Simulation summary

## reaction Rh(acac)(CO)$_2$* → Rh(CO)$_2$* + acac* on Rh(111) precovered with 6.4 CH$_3$ per nm², 1.57 nm² cell, acac: acetylacetonate
harmonic transition-state theory on RPBE//rev-vdW-DF2 results
remark: DFT didn't follow the whole path; may be too fast, as any rise to the separated fragments isn't counted
log10 of the rate constant of the forward reaction in s⁻¹ at 200 °C: -32.8
log10 of the rate constant of the forward reaction in s⁻¹ at 300 °C: -25.1
log10 of the rate constant of the forward reaction in s⁻¹ at 400 °C: -19.7

## the reaction N2O* → N2* + O* on Ir(111) precovered with 1.9 (MeCp) per nm², 1.61 nm² cell
harmonic transition-state theory on rev-vdW-DF2 results
remark: this method missed its lab check on clean surfaces' barriers
log10 of the rate constant of the forward reaction in s⁻¹ at 200 °C: 12.9
log10 of the rate constant of the forward reaction in s⁻¹ at 300 °C: 12.9
log10 of the rate constant of the forward reaction in s⁻¹ at 400 °C: 12.9
log10 of the backward rate constant in site⁻¹ s⁻¹ at 300 °C and unit coverages: -5.1
log10 of the probability of reaction per impinging gas molecule at 300 °C, provided the layer does not block it: 0.0